DFT results

4H-SiC, pair made of Sc replacing Si and vanadium replacing Si, 4H polytype, charge +1, spin 1/2, on the quasi-cubic site of Si and the quasi-cubic site of Si, about C1 symmetry, nucleus: Si with 4 C at 1.86 to 1.88 Å, 1.86 Å from the atom with the most spin by DFT-HSE06 => site spin magnetisation (Voronoi-cell integration) 0.001 electrons, s-projected spin magnetization within the atom's PAW sphere -0.003 electrons, p-orbital spin population in the atom's PAW sphere -0.006 electrons, integrated d spin density inside the atomic PAW sphere 0.009 electrons
anatase TiO<sub>2</sub> [I4<sub>1</sub>/amd, #141], Ni replacing Ti (Ni<sub>Ti</sub>), charge +1, spin 1/2, about Cs symmetry, nucleus: Ni with 6 O at 1.84 to 1.88 Å, part of the defect, 1.84 Å from the atom with the most spin by DD-PBE0 on HSE06 geometries (remark: a lower, rearranged state exists) => site spin magnetisation (Voronoi-cell integration) -0.001 electrons
zinc-blende GaP [F-43m, #216], Si–vacancy defect pair (Si<sub>Ga</sub>–V<sub>Ga</sub>), charge -1, spin 1/2, about C1 symmetry, nucleus: P with 3 Ga at 2.31 to 2.33 Å, 3.63 Å from the atom with the most spin by DFT-HSE06 => site spin magnetisation (Voronoi-cell integration) 0.020 electrons, s-projected spin magnetization within the atom's PAW sphere 0.002 electrons, p-orbital spin population in the atom's PAW sphere 0.010 electrons, integrated d spin density inside the atomic PAW sphere 0.001 electrons
InGaZnO<sub>4</sub> [P2/m, #10], W–vacancy defect pair (W<sub>In</sub>–V<sub>In</sub>), Ga and Zn ordered in rows, charge -1, spin 1/2, on the In site with 6 O at a mean 2.19 Å and the In site with 6 O at a mean 2.19 Å, about C1 symmetry, nucleus: W with 6 O at 1.81 to 2.16 Å, part of the defect and with the most spin by r²SCAN on HSE06 geometries (remark: sensitive to the k-mesh) => site spin magnetisation (Voronoi-cell integration) 0.741 electrons
monoclinic HfO<sub>2</sub>, Y–Y defect pair (Y<sub>Hf</sub>–Y<sub>Hf</sub>), charge -1, spin 1/2, about C1 symmetry, nucleus: Hf with 7 O at 2.04 to 2.26 Å, 3.89 Å from the atom with the most spin by DFT-HSE06 (remark: a lower, rearranged state exists) => site spin magnetisation (Voronoi-cell integration) -0.001 electrons, integrated d spin density inside the atomic PAW sphere -0.001 electrons
β-Ga2O3 [C2/m], Si on Ga's site next to Zn on Ga's site, charge +1, spin 1/2, on the Ga site with 4 O at a mean 1.84 Å and the Ga site with 4 O at a mean 1.84 Å, about C1 symmetry, nucleus: Si with 4 O at 1.63 to 1.66 Å, part of the defect, 4.72 Å from the atom with the most spin by PBEsol on HSE06 geometries => site spin magnetisation (Voronoi-cell integration) 0.000 electrons
alpha-quartz SiO<sub>2</sub> [P3<sub>2</sub>21, #154], C–Li defect pair (C<sub>Si</sub>–Li<sub>i</sub>), charge 0, spin 1/2, about C1 symmetry, nucleus: Si with 4 O at 1.60 to 1.66 Å, 2.69 Å from the atom with the most spin by r²SCAN on HSE06 geometries => site spin magnetisation (Voronoi-cell integration) 0.003 electrons
alpha-Al<sub>2</sub>O<sub>3</sub> [R-3c, #167], Y–O defect pair (Y<sub>Al</sub>–O<sub>i</sub>), charge +1, spin 1/2, about C1 symmetry, nucleus: Y with 10 O at 2.02 to 3.05 Å, part of the defect, 2.45 Å from the atom with the most spin by r²SCAN on HSE06 geometries => site spin magnetisation (Voronoi-cell integration) -0.005 electrons
zinc-blende Si<sub>0.5</sub>Ge<sub>0.5</sub>, Co replacing Si (Co<sub>Si</sub>), an ordered alloy, charge -1, spin 1, about Cs symmetry, nucleus: Si with 4 Ge at 2.41 to 2.42 Å, 3.85 Å from the atom with the most spin, mean of 2 alike by PBEsol on HSE06 geometries => site spin magnetisation (Voronoi-cell integration) -0.003 electrons
hexagonal La<sub>2</sub>O<sub>3</sub> [P-3m1, #164], F–Ge defect pair (F<sub>O</sub>–Ge<sub>La</sub>), charge +1, spin 1/2, on the O site with 6 La at a mean 2.73 Å, about Cs symmetry, nucleus: La with 6 O at 2.33 to 2.69 Å and 1 F at 2.69 Å, 3.97 Å from the atom with the most spin, mean of 2 alike by r²SCAN on HSE06 geometries (remark: this charge is never the stable one) => site spin magnetisation (Voronoi-cell integration) 0.006 electrons
ordered Hf<sub>0.5</sub>Zr<sub>0.5</sub>O<sub>2</sub> [Pc, #7], S replacing O (S<sub>O</sub>), polar orthorhombic phase, Hf and Zr in alternate (001) planes, charge +1, spin 1/2, on the O site with 2 Hf and 1 Zr at a mean 2.11 Å, about C1 symmetry, nucleus: Hf with 6 O at 2.03 to 2.25 Å and 1 S at 2.37 Å, 2.37 Å from the atom with the most spin by r²SCAN on HSE06 geometries (remark: this charge is never the stable one) => site spin magnetisation (Voronoi-cell integration) -0.011 electrons
diamond cubic Si [Fd-3m], Au on Si's site next to In on Si's site, charge -1, spin 1/2, about Cs symmetry, nucleus: Si with 3 Si at 2.32 to 2.35 Å and 1 Au at 2.35 Å, 4.13 Å from the atom with the most spin by r²SCAN on HSE06 geometries => site spin magnetisation (Voronoi-cell integration) 0.003 electrons
sinoite (Si<sub>2</sub>N<sub>2</sub>O), N–N defect pair (N<sub>O</sub>–N<sub>O</sub>), charge +1, spin 1/2, about Cs symmetry, nucleus: Si with 4 N at 1.69 to 1.84 Å, 2.7 Å from the atom with the most spin, mean of 2 alike by r²SCAN on HSE06 geometries => site spin magnetisation (Voronoi-cell integration) 0.007 electrons
MgO [Fm-3m, #225], Tc replacing Mg (Tc<sub>Mg</sub>), charge +3, spin 1, about D4h symmetry, nucleus: Tc with 6 O at 1.93 to 2.01 Å, part of the defect and with the most spin by DFT-HSE06 => site spin magnetisation (Voronoi-cell integration) 1.550 electrons, s-projected spin magnetization within the atom's PAW sphere 0.007 electrons, p-orbital spin population in the atom's PAW sphere 0.005 electrons, integrated d spin density inside the atomic PAW sphere 1.505 electrons, f-electron spin density integrated over the atomic PAW sphere 0.001 electrons
diamond-cubic Ge [Fd-3m], S on Ge's site next to interstitial O, at the measured lattice, charge +1, spin 1/2, about C1 symmetry, nucleus: Ge with 4 Ge at 2.44 to 2.45 Å, 6.11 Å from the atom with the most spin by DD-PBE0 on HSE06 geometries => site spin magnetisation (Voronoi-cell integration) 0.020 electrons
HfSiO<sub>4</sub> [I4<sub>1</sub>/amd, #141], Fe replacing Hf (Fe<sub>Hf</sub>), charge -1, spin 5/2, about D2d symmetry, nucleus: Si with 4 O at 1.62 to 1.63 Å, 3.56 Å from the atom with the most spin, mean of 4 alike by r²SCAN on HSE06 geometries => site spin magnetisation (Voronoi-cell integration) 0.006 electrons
monoclinic ZrO<sub>2</sub>, La–vacancy defect pair (La<sub>Zr</sub>–V<sub>O</sub>), charge +2, spin 1/2, on the O site with 3 Zr at a mean 2.09 Å, about C1 symmetry, nucleus: La with 7 O at 2.24 to 3.00 Å, part of the defect, 3.29 Å from the atom with the most spin by DFT-HSE06 => site spin magnetisation (Voronoi-cell integration) -0.003 electrons, integrated d spin density inside the atomic PAW sphere -0.001 electrons, f-electron spin density integrated over the atomic PAW sphere -0.001 electrons
cubic Y<sub>2</sub>O<sub>3</sub>, Ca–F defect pair (Ca<sub>Y</sub>–F<sub>O</sub>), charge -1, spin 1/2, on the Y site with 6 O at a mean 2.28 Å, about C1 symmetry, nucleus: Y with 5 O at 2.22 to 2.33 Å and 1 F at 2.42 Å, 4.0 Å from the atom with the most spin by DFT-HSE06 => site spin magnetisation (Voronoi-cell integration) 0.135 electrons, s-projected spin magnetization within the atom's PAW sphere 0.008 electrons, p-orbital spin population in the atom's PAW sphere 0.026 electrons, integrated d spin density inside the atomic PAW sphere 0.058 electrons, f-electron spin density integrated over the atomic PAW sphere 0.004 electrons
zinc-blende GaAs [F-43m, #216], O–Se defect pair (O<sub>As</sub>–Se<sub>As</sub>), charge +1, spin 1/2, about Cs symmetry, nucleus: Ga with 2 As at 2.46 Å and 1 Se at 2.58 Å, with the most spin by PBEsol on HSE06 geometries (remark: this charge is never the stable one) => site spin magnetisation (Voronoi-cell integration) 0.337 electrons
wurtzite ZnO [P6<sub>3</sub>mc, #186], Cu–S defect pair (Cu<sub>Zn</sub>–S<sub>O</sub>), charge +2, spin 1/2, about C1 symmetry, nucleus: Zn with 4 O at 1.91 to 2.03 Å and 1 Cu at 2.59 Å, 2.59 Å from the atom with the most spin by r²SCAN on HSE06 geometries => site spin magnetisation (Voronoi-cell integration) 0.008 electrons